Calculated properties

rock-salt HfC (space group #225); PBE; cell volume per atom 12.5 Å³/atom
tetragonal SrSnHf2O6 (space group #123); SevenNet-l3i5 (machine-learned potential); single-crystal elastic constant C44 58.30 GPa; ν (Hill average) 0.291; longitudinal sound velocity vl (polycrystalline) 5.928 km/s; transverse acoustic velocity vT in polycrystalline form 3.220 km/s; elastic Debye temperature θD 441.6 K
wurtzite SiC, +1.2% biaxial strain in the (10-10) plane; PBEsol; hole conductivity effective mass (directional harmonic mean) 0.668 m_0; E(ε) − E(0) 4.987 meV per atom; mean in-plane stress σ∥ (positive = tensile) 6.378 GPa [experiment: unstrained SiC (α, P63mc): hole mass = 1 m_e (weighted average)]
manganotapiolite (MnTa2O6); PBE; largest local spin magnetic moment μ_spin 4.761 Bohr magnetons